Calculated properties

With CCSD(T) with measured sublimation enthalpies, we obtain for the reaction Rh(CH2CHCH2)3(g) + 3/2 CH3OH(g) → Rh(s) + 3/2 HCHO(g) + 9/2 C2H2(g) + 9/2 H2(g) a ΔH_r at 298 K of 9.64 eV. Calculations on the reaction Ni(acac)2(g) + 2/3 Si3H8(g) → NiSi2(s) + 3 C2H2(g) + 4 CO(g) + 20/3 H2(g) (acac: acetylacetonate) with ωB97M(2) with measured sublimation enthalpies and rev-vdW-DF2's formation energy of the solid (remark: the same calculation in ωB97M-V missed its lab check) yield a ΔH_r at 298 K of 9.27 eV. With CCSD(T) with measured sublimation enthalpies, we obtain for Mo(s) formation from Mo(C6H6)(CO)3(g) and 6 O2(g) with 6 CO2(g), 3 CO(g) and 3 H2(g) as by-products a ΔH_r at 298 K of -24.72 eV. With ωB97M(2) with measured sublimation enthalpies and rev-vdW-DF2's formation energy of the solid, we obtain for the reaction Ti(N(CH3)2)4(g) + 2 SiH4(g) → TiSi2(s) + 4 CH3NCH2(g) + 6 H2(g) (remark: the same calculation in ωB97M-V missed its lab check) a ΔH_r at 298 K of 3.72 eV. Calculations on the reaction CoCp(CO)2(g) + 2 SiH3CH3(g) → CoSi2(s) + C2H4(g) + 5/2 C2H2(g) + 2 CO(g) + 4 H2(g) with ωB97M(2) with measured sublimation enthalpies and rev-vdW-DF2's formation energy of the solid (remark: the same calculation in ωB97M-V missed its lab check) yield a ΔH_r at 298 K of 7.66 eV. Calculations on the reaction Ru(C6H6)(chd)(g) → Ru(s) + chd(g) + C6H6(g) (chd: 1,3-cyclohexadiene) with ωB97M(2) with measured sublimation enthalpies (remark: the same calculation in ωB97M-V missed its lab check) yield a ΔH_r at 298 K of -0.22 eV. With ωB97M-V with measured sublimation enthalpies, we obtain for the reaction 1/2 [IrCl3]2(g) + 1/2 SiH3CH3(g) → Ir(s) + 1/2 SiCl3CH3(g) + 3/2 HCl(g) (remark: this method missed its lab check) a ΔH_r at 298 K of -3.84 eV. With ωB97M-V with measured sublimation enthalpies, we obtain for the reaction Ni(tmeda)Cl2(g) + [Al(CH3)3]2(g) → Ni(s) + 2 Al(CH3)2Cl(g) + tmeda(g) + C2H2(g) + 2 H2(g) (tmeda: tetramethylethylenediamine) (remark: this method missed its lab check) a ΔH_r at 298 K of 2.59 eV. With ωB97M-V with measured sublimation enthalpies and rev-vdW-DF2's formation energy of the solid, we obtain for the reaction Pt(MeCp)(CH3)3(g) + SiH2I2(g) → PtSi(s) + cyclo[C(CH2)CHCHCHCH](g) + 3/2 C2H4(g) + 2 H2(g) + 2 HI(g) (remark: this method missed its lab check) a ΔH_r at 298 K of 0.66 eV. With ωB97M-V with measured sublimation enthalpies and rev-vdW-DF2's formation energy of the solid, we obtain for the overall reaction Nb(CH3O)5(g) + (2/3) Si3H8(g) = NbSi2(s) + 5 CO(g) + (61/6) H2(g) (remark: this method missed its lab check) a ΔH_r at 298 K of 5.49 eV. Calculations on the reaction MoH2Cp2(g) + 2 SiHCl3(g) + 2 H2(g) → MoSi2(s) + 2 CpH(g) + 6 HCl(g) with ωB97M(2) with measured sublimation enthalpies and rev-vdW-DF2's formation energy of the solid (remark: the same calculation in ωB97M-V missed its lab check) yield a ΔH_r at 298 K of 3.26 eV. With CCSD(T) with measured sublimation enthalpies and rev-vdW-DF2's formation energy of the solid, we obtain for the reaction 3 MoCl4(g) + 7/2 SiH2I2(g) → Mo3Si(s) + 5/2 SiCl2(g) + 7 HCl(g) + 7 I(g) a ΔH_r at 298 K of 8.82 eV. With CCSD(T) with measured sublimation enthalpies and rev-vdW-DF2's formation energy of the solid, we obtain for the reaction Ir(CH2CHCH2)3(g) + Al(C2H5)3(g) → IrAl(s) + 15/2 C2H4(g) a ΔH_r at 298 K of 0.46 eV. With ωB97M(2) with measured sublimation enthalpies and rev-vdW-DF2's formation energy of the solid, we obtain for the reaction 5 Al(N(CH3)2)3(g) + TiCpCl3(g) → TiAl2(s) + 3 AlCl(g) + 15 CH3NCH2(g) + 5/2 C2H2(g) + 15/2 H2(g) (remark: the same calculation in ωB97M-V missed its lab check) a ΔH_r at 298 K of 30.03 eV. Calculations on the reaction 3 IrCp(CO)2(g) + 5 SiH4(g) → Ir3Si5(s) + 3 CpH(g) + 6 CO(g) + 17/2 H2(g) with CCSD(T) with measured sublimation enthalpies and rev-vdW-DF2's formation energy of the solid yield a ΔH_r at 298 K of -3.39 eV. With ωB97M-V with measured sublimation enthalpies and rev-vdW-DF2's formation energy of the solid, we obtain for the reaction 2 RuH2(PF3)4(g) + 3 SiH4(g) → Ru2Si3(s) + 8 PF3(g) + 8 H2(g) (remark: this method missed its lab check) a ΔH_r at 298 K of 0.35 eV. With ωB97M-V with measured sublimation enthalpies and rev-vdW-DF2's formation energy of the solid, we obtain for the reaction 1/2 [Sc(N(CH3)2)3]2(g) + 3 AlH3(N(CH3)3)(g) → Al3Sc(s) + 3 N(CH3)3(g) + 3 HCN(g) + 6 H2(g) + 3 CH4(g) (remark: this method missed its lab check) a ΔH_r at 298 K of 3.44 eV. Calculations on the reaction 1/2 [Ta(CH3O)5]2(g) + 14 AlH(CH3)2(g) → Al3Ta(s) + 5 Al(CH3O)(CH3)2(g) + 6 Al(CH3)3(g) + 7 H2(g) with ωB97M-V with measured sublimation enthalpies and rev-vdW-DF2's formation energy of the solid (remark: this method missed its lab check) yield a ΔH_r at 298 K of -7.17 eV. With ωB97M-V with measured sublimation enthalpies and rev-vdW-DF2's formation energy of the solid, we obtain for the reaction WOF4(g) + 5 SiH3N(CH3)2(g) → WSi2(s) + 5 CH3NCH2(g) + 2 SiF2(g) + SiO(g) + 10 H2(g) (remark: this method missed its lab check) a ΔH_r at 298 K of 5.95 eV. Calculations on the reaction IrH(PF3)4(g) + SiHCl3(g) + 1/2 H2(g) → IrSi(s) + 4 PF3(g) + 3 HCl(g) with CCSD(T) with measured sublimation enthalpies and rev-vdW-DF2's formation energy of the solid yield a ΔH_r at 298 K of 3.36 eV. With ωB97M(2) with measured sublimation enthalpies and rev-vdW-DF2's formation energy of the solid, we obtain for the reaction Co(acac)2(g) + Al(CH3)3(g) → CoAl(s) + 9/5 CH2CCHCCH(g) + 4 CO(g) + 79/10 H2(g) (acac: acetylacetonate) (remark: the same calculation in ωB97M-V missed its lab check) a ΔH_r at 298 K of 11.34 eV.